According to PBE0-D3(BJ), the gas-phase reaction SiH3OCH3 → SiHOCH3 + H2 (remark: the same calculation in ωB97M-V missed its lab check on main-group barriers) has an activation enthalpy at 298 K (one step) of 251.6 kJ/mol and an activation entropy at 298 K and 1 bar (one step) of 4 J/(mol K).

At the ωB97M-V//ωB97X-D3(BJ) level, the homogeneous gas reaction SiH3N(CH3)2 + H → SiH2N(CH3)2 + H2 (abstraction by H) (remark: this method missed its lab check on activation energies) shows an activation enthalpy at 298 K (from separated reactants, doublet path) of 9.3 kJ/mol.

At the ωB97M-V//PBE0-D3(BJ) level, the gas-phase reaction InCl2(O2CH) → InHCl2 + CO2 (remark: not checked against measurements) shows an activation enthalpy at 298 K (one step) of 161.7 kJ/mol, a Gibbs energy of activation at 298 K and 1 bar (one step) of 160 kJ/mol, a Gibbs energy of activation at 500 K and 1 bar (one step) of 158 kJ/mol and a Gibbs energy of activation at 700 K and 1 bar (one step) of 157 kJ/mol.

According to ωB97M(2)//PBE0-D3(BJ), the gas-phase reaction InBr3 + H2S → InBr2(SH) + HBr (remark: not checked against measurements; the saddle lies below the separated products; the barrier from the reactants' complex may be much higher) has an activation enthalpy at 298 K (one step, from separated reactants) of 19.8 kJ/mol.